Computed values

formula & space group & system & theory & remark & result \\
\hline
gas-phase ion-pair formation e⁻ + hmds → (CH3)2SiNSi(CH3)3⁺ + CH3⁻ + e⁻ & - & parent molecule: bis(trimethylsilyl)aminyl radical & CCSD(T)//ωB97X-D3(BJ) & not checked against measurements & thermochemical reaction threshold ΔE(0 K) 9.39 eV \\
copper (100) surface, bare before adsorption, with 3.9 × 10¹⁴ H atoms/cm² adsorbed & - & removal of one surface atom as CuH(g), 1.01 nm² cell & r²SCAN+rVV10 & not checked against measurements; an upper bound & ΔE_rem (minimum over sites found, any ligands supplied by the surface) 4.13 eV \\
Si2N2O & Cmc21 & Sb on Si's site, charge -1, atom: Sb with 1 O at 2.07 Å and 3 N at 2.07 to 2.17 Å, part of the defect & HSE06 ΔSCF on r²SCAN geometries & such values missed their lab check, which had only other elements & Sb 3d binding energy minus that of antimony substituting for silicon in charge state +1 -3.66 eV \\
CH3CH2C adsorbed on the Co/Si-terminated CoSi(100) surface & - & - & rev-vdW-DF2 & this method missed its lab check & formation energy ΔEf with respect to gaseous CH4 and H2 2.24 eV \\
gas-phase ion-pair formation e⁻ + BF3(NCMe) → BF3⁻ + MeCN⁺ + e⁻ & - & NCMe: acetonitrile & PBE0-D3(BJ)//ωB97X-D3(BJ) & not checked against measurements & thermochemical reaction threshold ΔE(0 K) 12.56 eV \\
the reaction Al(C2H5)2I* → Al(C2H5)2* + I* on Al-terminated γ-TiAl(110) & - & - & RPBE//rev-vdW-DF2 & no saddle was found on the path; a reactant or product has no intact minimum; further bonds break past the saddle & Ea along the proposed path (from the adsorbed reactant) 0.00 eV; maximum energy along the proposed reaction path, relative to the gas-phase reactant -0.35 eV \\
interstitial H in a non-crystalline In-Ga-Zn mixed oxide (In:Ga:Zn = 1:3:2 by moles of metal) & - & 168-atom sample no. 1, Fermi level at the conduction band minimum, against ½H2 & r2SCAN meta-GGA & a learned potential made the glass; not checked against measurements & E_form (q = +1, most stable site) -0.97 eV; E_form at the most stable site (q = -1, hydride only for q = -1) 0.63 eV \\
Σ9 (110) twist grain boundary in fcc Ir & - & - & PBEsol + spin-orbit coupling + Landauer transport & the same calculation in r2SCAN missed its lab check & resistance-area product 0.591 fΩ m²; average electron reflection coefficient 53.2 %; G/A (Landauer) 0.9001 ×10¹⁵ S/m² \\
lanthanum-doped HfO2, monoclinic P21/c polymorph, 12.5% cation-site substitution, 3.12% of O sites vacant as compensation & - & clamped to the polar phase's (111) plane at +2% biaxial strain, in its own lowest orientation, one quasi-random Hf28La4O62 cell & r²SCAN+rVV10 & not checked against measurements & calculated VBM–CBM gap (counting any defect levels) 4.3 eV \\
gas-phase reaction Lu(OiPr)3 → Lu(OH)(OiPr)2 + propene & - & - & ωB97M(2)//PBE0-D3(BJ) & not checked against measurements & ΔH_298K for the reaction 65.7 kJ/mol \\
bixbyite indium(III) oxide & Ia-3, #206 & vacancy-H pair (V_O–H_i), in its lowest form at each charge & DD-r²SCAN & the pair may not be bound; not checked against measurements & trace of the relaxation volume tensor for q = +3, EF at the VBM 8.8 Å^3; relaxation volume at charge +3, Fermi level at the bottom of the conduction band 25.9 Å^3; lower bound over defect orientations of the formation energy change per unit tensile biaxial strain in the (001) plane, charge +3, Fermi level at VBM -112 meV/%; (dE_f/dε_∥)_max over orientations, (001) biaxial strain, tension positive, q = +3, EF = E_VBM -80 meV/%; minimum ∂E_form/∂ε over orientations, uniaxial tension along [110] with lateral relaxation, charge state +3, Fermi level at Ev -59 meV/%; maximum strain derivative of the defect formation energy over orientations, uniaxial tension along [110], charge state +3, Fermi level at the VBM -15 meV/% \\
the gas-phase dissociation NiOF⁺ → NiO⁺ + F & - & - & ωB97M-V//ωB97X-D3(BJ) & not checked against measurements; unsure, as CCSD(T) disagrees; the double hybrid and the other functionals disagree; a ground state's spin is unsure & energy of dissociation at 0 K 2.13 eV \\
gaseous In(allyl) & - & name: (allyl)indium & B2GP-PLYP-D3(BJ)//ωB97X-D3(BJ) & not checked against measurements & VDE of the anion 0.29 eV \\
amorphous HfO2 with 6.7 OH per nm² & - & MoO2Cl2 adsorbed on a full inhibitor layer of butylphosphonic acid (bound by BuPO3H2 + OH* → PC4H10O3* + H2O; 3.3 per nm²), 1.19 nm² cell & transition-state theory on ωB97M-V//r²SCAN+rVV10 & not checked against measurements; one patch of a glass that a learned potential made; the reference layer relaxed to a lower form; with estimated vibrations & Arrhenius Ea for molecular desorption at 400 °C 0.75 eV; lg(k_des/s⁻¹), molecular desorption, T = 250 °C 10.5; lg(k_des/s⁻¹), molecular desorption, T = 400 °C 12.1; lg(k_des/s⁻¹), molecular desorption, T = 550 °C 13.2 \\
gas-phase reaction [Al(NHMe)3]2 → 2 Al(NHMe)3 & - & - & ωB97M-V//PBE0-D3(BJ) & not checked against measurements & enthalpy change of dissociation at 298 K 221.8 kJ/mol; reaction Gibbs free energy at 298 K and 1 bar 161 kJ/mol; reaction Gibbs free energy at 500 K and 1 bar 118 kJ/mol; reaction Gibbs free energy at 700 K and 1 bar 76 kJ/mol \\
α-cristobalite SiO2(101) with 4.9 single silanols per nm² & - & Si atom (in C4H11O2Si; bonded to 2 O and C, and to O of the surface) of the adsorbed product of the step O-Si(nPr)(OMe)2* + H2O → O-Si(nPr)(OH)(OMe)* + MeOH (earlier: Si(nPr)(OMe)3 binds at O-H and loses OMe as MeOH), coverage 0.61 per nm² & HSE06 ΔSCF on r²SCAN+rVV10 geometries & its lab check passed, but had no case like this; the product may have lower forms & Si 2p3/2 XPS peak position on a binding-energy scale zeroed at the adsorbate-free surface's vacuum level and calibrated with one measured line 107.82 eV; ΔBE(Si 2p3/2) vs. the substrate peak -0.87 eV \\